First-principles data

- Ge3≡Ge• dangling bond near the GeO2/Ge(001) interface, 1.5 Å into the Ge from interface 2, total charge 0, reaction: Ge• + HCl → Ge-Cl + H: HISS (remark: one path at one site in one model; the released atom ends up bonded, not free; an end point may not be fully relaxed; not checked against measurements) energy of the final state relative to the neutral dangling bond alone and HCl in the gas 1.40 eV
- trivalent Si center back-bonded to two Si atoms and one O atom near the Si(001)/HfSiO4 interface, 0.7 Å into the Si from interface 1, the upper (001) face of Si against HfSiO4, total charge 0, reaction: among the atoms of Si• + HCl, a step that breaks O-Hf and O-H and forms Si-H and Si-Cl: DFT-HSE06 (remark: one path at one site in one model; not checked against measurements) energy of the final state relative to the neutral dangling bond alone and HCl in the gas 0.04 eV